Simulation summary

compound; case; method; remark; change in adsorption energy from the clean surface (positive if weaker) [eV]
RhCl(CO) adsorbed on Si-terminated RhSi(011) (MnP type, axes b < a < c) carrying 3.8 preadsorbed Cl per nm²; 1.58 nm² cell; r2SCAN+rVV10//rev-vdW-DF2; "the same calculation in rev-vdW-DF2 missed its lab check on clean surfaces; an adsorbed state may be short-lived"; 0.13
WOF4 adsorbed on Si-terminated tetragonal WSi2(112) precovered with 7.2 H per nm²; 1.24 nm² cell; rev-vdW-DF2; "this method missed its lab check on clean surfaces; it binds differently on the clean surface"; 0.07
NH3 adsorbed on Ru(10-15) precovered with 0.6 cymene per nm²; 1.69 nm² cell, cymene: p-cymene; r2SCAN+rVV10//rev-vdW-DF2; "the same calculation in rev-vdW-DF2 missed its lab check on clean surfaces; the search may have missed a lower arrangement of the layer; the clean surface's cell may differ in width"; 0.16
CH2CH2I/Ir(111) precovered with hfac at a density of 1.9 nm⁻²; 1.61 nm² cell, hfac: hexafluoroacetylacetonate; optB88-vdW//rev-vdW-DF2; "the same calculation in rev-vdW-DF2 missed its lab check on clean surfaces; the clean surface's cell may differ in width"; 0.01
MoF5 on Si-terminated Mo3Si(110) with 5.9 preadsorbed CH3 per nm²; 1.35 nm² cell; optB88-vdW//rev-vdW-DF2; "the same calculation in rev-vdW-DF2 missed its lab check on clean surfaces; the layer rearranges into a higher form than its reference, and a lower one may exist; an adsorbed state may be short-lived"; 0.79
SiH3SiH2 adsorbed on Si-terminated TaSi2(10-12) precovered with 7.9 CH3 per nm²; 1.53 nm² cell; RPBE//rev-vdW-DF2; "the same calculation in rev-vdW-DF2 missed its lab check on clean surfaces; the surface itself rearranges; the layer rearranges into a higher form than its reference, and a lower one may exist; an adsorbed state may be short-lived; the layer has a lower arrangement that the search missed; the clean surface was searched harder than the layer"; 1.14
SiH3N(CH3)2 on NiSi(111) (Ni/Si termination) precovered by N,N′-dimethylacetamidinate at 1.9 per nm²; 1.54 nm² cell, Me-amd: N,N'-dimethylacetamidinate; RPBE//rev-vdW-DF2; "the same calculation in rev-vdW-DF2 missed its lab check on clean surfaces; the layer rearranges into a higher form than its reference, and a lower one may exist; an adsorbed state may be short-lived; it may split as it lands; the search may have missed a lower arrangement of the layer; the clean surface's cell may differ in width; it binds differently on the clean surface"; 0.52
Ni(acac)2 adsorbed on Al/Ni-terminated NiAl(110) precovered with 4.9 C2H5 per nm²; 1.64 nm² cell, acac: acetylacetonate; rev-vdW-DF2; "this method missed its lab check on clean surfaces; it binds differently on the clean surface"; 1.02
adsorbed Si2H6 on the mixed Ru/Si-terminated (110) surface of CsCl-type RuSi with a precoverage of 14.4 Si atoms per nm²; 0.97 nm² cell; r2SCAN+rVV10//rev-vdW-DF2; "the same calculation in rev-vdW-DF2 missed its lab check on clean surfaces; an adsorbate has partly split; it may split as it lands; it binds differently on the clean surface"; 2.79
AlH3(N(CH3)3) adsorbed on Rh(111) precovered with 1.9 acac per nm²; 1.57 nm² cell, acac: acetylacetonate; r2SCAN+rVV10//rev-vdW-DF2; "the same calculation in rev-vdW-DF2 missed its lab check on clean surfaces; it may split as it lands; the slab's lower magnetic state isn't used; the clean surface's cell may differ in width"; 0.41
adsorbed Al(CH3)3 on CoAl(110) (mixed Al/Co termination, CH3 precoverage 6.6 nm⁻²); 0.91 nm² cell; RPBE//rev-vdW-DF2; "the same calculation in rev-vdW-DF2 missed its lab check on clean surfaces; an adsorbed state may be short-lived; it may split as it lands; it binds differently on the clean surface"; 0.33
Ti(C6H6)2(ads) on C54-TiSi2(111) (Si-term., 13.2 H/nm² preadsorbed); 1.82 nm² cell; r2SCAN+rVV10//rev-vdW-DF2; "the same calculation in rev-vdW-DF2 missed its lab check on clean surfaces; the surface itself rearranges; the layer rearranges into a lower form than its reference; the layer has a lower arrangement that the search missed; the search may have missed a lower arrangement of the layer; may include a further rebuilding of the surface; it binds differently on the clean surface"; 0.37
MoOF4 adsorbed on Mo(110) precovered with 10.7 CO per nm²; 1.12 nm² cell; r2SCAN+rVV10//rev-vdW-DF2; "the same calculation in rev-vdW-DF2 missed its lab check on clean surfaces; a ligand has nearly left the adsorbed molecule; it may split as it lands; it binds differently on the clean surface"; 2.78
Al(CH3CH(CH2)CH3)3 adsorbed on Al-terminated RuAl(100) precovered with 1.9 (EtCp) per nm²; 1.61 nm² cell; optB88-vdW//rev-vdW-DF2; "the same calculation in rev-vdW-DF2 missed its lab check on clean surfaces; the layer rearranges into a lower form than its reference; it binds differently on the clean surface"; 0.50
SiH2Cl2 adsorbed on Si-terminated IrSi(011) (axes b < a < c) precovered with 7.6 Si per nm²; 1.57 nm² cell; optB88-vdW//rev-vdW-DF2; "the same calculation in rev-vdW-DF2 missed its lab check on clean surfaces; an adsorbed state may be short-lived"; -0.02
Sc(MeCp)3 adsorbed on Al/Sc-terminated Al3Sc(111) precovered with 6.9 CH3 per nm²; 2.03 nm² cell; RPBE//rev-vdW-DF2; "the same calculation in rev-vdW-DF2 missed its lab check on clean surfaces; it binds differently on the clean surface"; 0.53
SiH2CH3 adsorbed on the Cp-precovered, Co/Si-terminated CoSi(100) surface (1.9 Cp/nm²); 1.56 nm² cell; RPBE//rev-vdW-DF2; "the same calculation in rev-vdW-DF2 missed its lab check on clean surfaces; the clean surface's cell may differ in width"; 0.03
SiH2I2 on Si-terminated CoSi2(111) with 3.4 acac nm⁻² preadsorbed; 1.49 nm² cell, acac: acetylacetonate; rev-vdW-DF2; "this method missed its lab check on clean surfaces; the surface itself rearranges; the layer rearranges into a lower form than its reference; the layer has a lower arrangement that the search missed; the clean surface's cell may differ in width"; 0.22
AlH(CH3)2 adsorbate on the RhAl(110) slab with mixed Al–Rh termination and a pre-existing Al adlayer of 15.8 atoms/nm²; 1.01 nm² cell; rev-vdW-DF2; "this method missed its lab check on clean surfaces; a bond is so stretched that an adsorbate may be little more than its pieces; the clean surface was searched harder than the layer"; 0.94
SiH3Cl/Si-terminated NbSi2(10-12) with an F precoverage of 16.3 nm⁻²; 1.53 nm² cell; r2SCAN+rVV10//rev-vdW-DF2; "the same calculation in rev-vdW-DF2 missed its lab check on clean surfaces; the surface itself rearranges; an adsorbed state may be short-lived; it may split as it lands; the layer has a lower arrangement that the search missed; may include a further rebuilding of the surface; it binds differently on the clean surface"; 0.71
Al(CH3)2Cl adsorbed on Al-terminated θ-CuAl2(001) precovered with 3.8 (Cp) per nm²; 1.83 nm² cell; optB88-vdW//rev-vdW-DF2; "the same calculation in rev-vdW-DF2 missed its lab check on clean surfaces; the surface itself rearranges; an adsorbed state may be short-lived; the search may have missed a lower arrangement of the layer; the clean surface's cell may differ in width; it binds differently on the clean surface"; 0.36
MoCl4 adsorbed on Si-terminated tetragonal MoSi2(112) precovered with 4.0 N(CH3)2 per nm²; 1.24 nm² cell; RPBE//rev-vdW-DF2; "the same calculation in rev-vdW-DF2 missed its lab check on clean surfaces; the surface itself rearranges; a bond is so stretched that an adsorbate may be little more than its pieces; the layer rearranges into a higher form than its reference, and a lower one may exist; an adsorbed state may be short-lived; it may split as it lands"; 4.01